Computed values

Calculations on BaSrZrSnO$_6$ (Pmm2, no. 25) (superlattice with 2/2 periodicity) with r²SCAN (remark: doubtful: it includes the strain energy of another functional's geometry) yield a formation energy of -3.05 eV atom⁻¹.